Computed values

Compound & measured & Theory & Remark & Result \\
\hline
BiNb on top of HfO$_2$ & - & r2SCAN & a learned potential made the glass; this method failed a lab check: effective work function on HfO₂ & Φ$_m$,eff 4.370 eV \\
crystalline Ni3Os on amorphous ZrO2 & - & r2SCAN & a learned potential made the glass; this method failed its lab check & Φ$_m$,eff 4.655 eV \\
K$_{0.5}$Na$_{0.5}$SbO$_3$/Ca$_{0.5}$Pb$_{0.5}$TiO$_3$, (001) orientation, at the in-plane lattice constant of Ca$_{0.5}$Pb$_{0.5}$TiO$_3$ & - & a dielectric-dependent hybrid + SOC & - & barrier height for holes going from K$_{0.5}$Na$_{0.5}$SbO$_3$ to Ca$_{0.5}$Pb$_{0.5}$TiO$_3$ -2.221 eV; computed energy gap of K$_{0.5}$Na$_{0.5}$SbO$_3$ 2.727 eV; computed energy gap of Ca$_{0.5}$Pb$_{0.5}$TiO$_3$ 2.221 eV \\
2H-AgAlO$_2$ (11$\bar{2}$0) covered by monoclinic Y$_2$GeO$_5$ (20$\bar{1}$) & - & r2SCAN+rVV10 with HSE06 band edges & - & barrier height for holes going from Y$_2$GeO$_5$ to AgAlO$_2$ -1.56 eV; barrier height for electrons going from AgAlO$_2$ to Y$_2$GeO$_5$ 1.42 eV \\
P63/mmc AuSn(10-11) on Pa-3 MgSe2(100) & - & r2SCAN+rVV10 & this method failed a lab check: work of separation & work of separation W$_{sep}$ 0.69 J/m^2 \\
PbI$_2$ monolayer on an Os (0001) electrode & - & r2SCAN+rVV10 with HSE06 band edges & the sheet didn't stay whole; this method failed a lab check: a barrier's change between two contacts, against spectra & Φ$_{Bp}$ 2.082 eV \\
InSb/In0.75Ga0.25Sb on InSb(110) & - & HSE06 + SOC & a layer has next to no gap & barrier height for electrons going from InSb to In$_{0.75}$Ga$_{0.25}$Sb -0.153 eV; barrier height for holes going from InSb to In$_{0.75}$Ga$_{0.25}$Sb -0.036 eV; computed energy gap of InSb 0.077 eV; computed energy gap of In$_{0.75}$Ga$_{0.25}$Sb -0.112 eV \\
AlN/In$_{0.125}$Al$_{0.875}$N, (0001) orientation, at the in-plane lattice constant of Al$_{0.1875}$Ga$_{0.8125}$N & - & HSE06 + SOC & this method failed a lab check: barrier for holes & barrier height for holes going from AlN to In$_{0.125}$Al$_{0.875}$N -0.031 eV \\
α-Ta (110)/rhombohedral MoS$_2$ (0001) & - & r2SCAN+rVV10 & - & shortest interfacial contact distance 2.45 angstrom; dipole-induced potential shift at the interface 0.03 eV \\
Ir/GaAs (110) metal-semiconductor junction & Ir on GaAs: Schottky barrier for electrons 0.91 eV (300 K, n-type, highest reported value) & r2SCAN with HSE06 band edges & this method failed a lab check: a barrier's change between two contacts on one III–V crystal; this method failed a lab check: a barrier's change between two nitrides or other such compounds on Si or Ge & Φ$_{Bn}$ 0.47 eV; Φ$_{Bp}$ 0.75 eV \\
cubic MnO (100) covered by rhombohedral BaSiF$_6$ (11$\bar{2}$0) & - & r2SCAN+rVV10 with HSE06 band edges & - & barrier height for holes going from BaSiF$_6$ to MnO -5.46 eV; barrier height for electrons going from MnO to BaSiF$_6$ 1.84 eV \\
1L-PtSTe/1L-MoS$_2$ & - & r2SCAN+rVV10 & - & E$_b$ 16.38 meV/Å^2; d$_{interlayer}$ 3.598 angstrom; interface dipole (ID) -0.176 eV \\